When Re(0001) bonded to SnO2(101) is calculated with r²SCAN+rVV10 (remark: the interface didn't stay intact), the separation between the metal and substrate slabs is 1.17 angstrom.
We ran r²SCAN+rVV10 on TiN(001) bonded to YAlO3(001) and found that its separation between the metal and substrate slabs is 1.98 angstrom.